Task: estimate the r²SCAN+rVV10 result for AgAuO₂H₂ in No. 29.
Answer: formation energy -0.5 eV atom⁻¹

Task: estimate the r2SCAN result for TaFeO₄ in No. 26.
Answer: formation energy -2.4 eV atom⁻¹